Computed values

[PBEsol ΔSCF on r2SCAN+rVV10 geometries] H–Si(100)(2×1) with one Si–H bond per dimer atom, Cu atom (in C5HCuF6O2; bonded to 2 O, and to 3 Si of the surface) of the adsorbed product of the step Si-H* + Cu(hfac)2 → Si-Cu(hfac)* + Hhfac, coverage 0.85 × 10¹⁴ cm⁻² (remark: not checked against measurements; the product may have lower forms; less sure for a transition metal in a compound): core-level Cu 2p3/2 binding-energy shift (relative to Cu bonded to 2 O and 2 C in gaseous Cu(hfac)(vtms)) = -2.15 eV
[HSE06 ΔSCF on r2SCAN+rVV10 geometries] bare Cu2O(111), surface Cu atom (bonded to H and O; 1.0 Å below the adsorbate-free surface's top heavy atom; one of 2 alike) beside reacted SiH4 (split into SiH3 (on Cu and O) and H (on Cu)), coverage 0.81 per nm² (remark: its lab check passed, but had no case like this; another termination may be more stable; the surface is metastable, as it has a lower form; includes a rearrangement of the slab; other products may be lower; less sure for a transition metal in a compound): XPS chemical shift of Cu 2p3/2 from the substrate component = 0.48 eV
[r2SCAN ΔSCF on r2SCAN+rVV10 geometries] bare W(110), Cu atom (in C5H7CuO2; bonded to 2 O, and to 2 W of the surface) of the adsorbed product of the step Cu(acac)2 → Cu(acac)* + acac*, coverage 0.88 per nm² (remark: not checked against measurements; the product may have lower forms; less sure for a transition metal in a compound): core-level Cu 2p3/2 binding-energy shift (relative to Cu bonded to 2 O and 2 C in gaseous Cu(hfac)(vtms), after adding the adsorbate-free surface's work function) = -2.30 eV, initial-state part of the Cu 2p3/2 shift (relative to Cu bonded to 2 O and 2 C in gaseous Cu(hfac)(vtms), after adding the adsorbate-free surface's work function) = 0.47 eV, final-state (screening) part of the Cu 2p3/2 shift (relative to Cu bonded to 2 O and 2 C in gaseous Cu(hfac)(vtms), after adding the adsorbate-free surface's work function) = -2.77 eV